DFT results

Q: What does optB86b-vdW give for Ca4Sn6AlZn (space group P1, no. 1) (remark: doubtful: it includes the strain energy of another functional's geometry)?
A: The energy of formation is -0.47 eV per atom.

Task: estimate the hybrid DFT (HSE06) result for Cd4SSeTe2 (space group R3m) (+1% biaxial strain in the (0001) plane).
Answer: lattice constant a 4.490 Å, lattice constant c 43.31 Å, density 5.376 g/cm³, mean distance to the nearest neighbour 2.686 Å, shortest distance from Se to its first shell of neighbours 2.656 Å and longest distance from Se to its first shell of neighbours 2.711 Å

Q: What does TPSS give for PtNiAl2 (space group P4/mmm, no. 123)?
A: The calculated band gap is 0.00 eV.

Q: What does vdW-DF3-opt1 give for YNi2GeP (space group I4mm, no. 107)?
A: The volume is 14.7 Å³ per atom.